Sc5PdGa4 (P4/mmm), (110) surface, 7.0 Å film by r²SCAN → workfunction 3.95 eV
CuPdV₃(110) (#107), 6.4-Å-thick slab by r²SCAN → workfunction 4.67 eV
Ti₆C₅(110) (#12), 8.7-Å-thick slab by vdW-DF3-opt1 → workfunction 3.00 eV
Ni₂PdCo₃(110) (#123), 5.3-Å-thick slab by GGA-PBEsol → workfunction 4.91 eV